When gaseous BiF4 (name: bismuth tetrafluoride) is calculated with CCSD(T)//ωB97X-D3(BJ) (remark: not checked against measurements), the vertical ionization energy is 11.19 eV, the adiabatic IE is 10.83 eV, the vertical electron affinity is 4.46 eV, the adiabatic electron affinity is 5.42 eV and the anion vertical detachment energy is 5.94 eV.